DFT results

compound	space group	system	experimental value	functional	formation energy [eV atom⁻¹]
CsH (cesium hydride)	No. 194	-	CsH (NaCl type, Fm-3m): formation enthalpy = -49.9 kJ/mol (298 K)	r2SCAN+rVV10	-0.23
Hf$_2$(CN$_2$)N$_2$	No. 164	-	-	PBE	-1.07
K$_4$MnMo$_3$O$_{12}$	No. 1	-	-	r2SCAN+U	-2.14
Ba$_5$GaBi$_2$	No. 140	-	-	r2SCAN	-0.86
Ag3SI	Pmc21	-	-	rev-vdW-DF2	-0.07
Sr2Fe(CN)2	I4/mmm	-	-	r2SCAN	-0.50
Sc3Zr3C2S4	R3m	-	-	r2SCAN	-1.70
Ti2Pt3Sn3	P63/mcm	no spin	-	r2SCAN	-0.67
KNiF$_4$	No. 189	-	-	r2SCAN+U	-2.32
AgGaSeS	No. 14	-	-	PBE	-0.44
Rb$_4$OBr$_2$	No. 139	-	-	PBE	-1.41
Mo$_4$O$_9$	No. 156	-	-	r2SCAN+rVV10	-1.89
Sr$_4$V$_3$TcO$_{12}$	No. 229	-	-	r2SCAN+U	-2.84
Mn$_3$Cu$_6$Ge$_4$	No. 191	-	-	r2SCAN	0.13
CsNi3S4	P6/mmm	-	-	r2SCAN+rVV10	-0.70
Re$_2$RuB$_2$	No. 139	NSP calculation	-	r2SCAN	0.35
Hf$_5$Ge$_3$	No. 193	-	-	r2SCAN	-0.74
Cr$_2$CCl$_2$	No. 164	-	-	HSE06+D3	-0.80
CoF3	C2221	-	CoF3 (R-3c): formation enthalpy = -790 kJ/mol (298 K)	r2SCAN+U	-2.12
Li2UN2	P-3m1	-	-	r2SCAN	-1.10
hexagonal ordered Rb0.5K1.5PtC2	P6_3mc	-	-	r2SCAN	-0.14
Li$_2$SrSiO$_4$ (lithium strontium orthosilicate)	No. 121	-	-	PBE	-2.66
AgS$_4$	No. 5	-	-	PBE	0.03
Sr$_2$MgP$_2$	No. 72	-	-	LAK	-1.16
NaBiW$_2$O$_8$ (sodium bismuth tungstate)	No. 82	-	-	r2SCAN	-2.16
LaBr$_2$F	No. 194	-	-	r2SCAN	-3.05
KBF4	R3m	-	KBF4 (orthorhombic, Pnma): formation enthalpy = -1884.1 kJ/mol (298 K)	PBE0	-3.15
Cr$_4$Sb$_3$AsO$_{16}$	No. 69	-	-	r2SCAN+U	-1.93
TiWO$_4$	No. 109	-	-	r2SCAN+U	-2.63
vacancy-ordered double perovskite rubidium hexachloropalladate	No. 225	-	-	PBE	-1.23
Be$_2$PO$_2$F$_5$	No. 8	-	-	PBE	-2.83
Cu3NbSe4	P-42m	-	-	vdW-DF-cx	-0.39